Simulation summary

Task: estimate the r²SCAN+rVV10 result for a 5-atom cobalt cluster supported on β-Si3N4(10-10) bearing 4.5 NH2 and 4.5 NH per square nanometre (best structure from the search, no reaction with the substrate) (remark: this method missed its lab check; rests on an intact structure that is metastable against reacting with the surface; the program warned about an electronic state; the reference is hcp Co, though this method puts fcc lower).
Answer: energy per atom relative to the bulk metal 2.08 eV

Q: What does r²SCAN+rVV10 give for a 3-atom Mg cluster on bare Si(100), with buckled dimers (p(2×2)) (lowest form found, unreacted with the surface) (remark: this method missed its lab check)?
A: The energy per atom relative to the bulk metal is -0.24 eV and the binding energy per atom against free atoms (positive if bound) is 2.06 eV.